DFT results

Calculations on MnNiF4 (Cmmm) with PBE0 yield a calculated HOMO-LUMO energy gap ΔE$_{HL}$ of 4.982 eV and a largest atomic spin magnetic moment of 4.200 μ_B.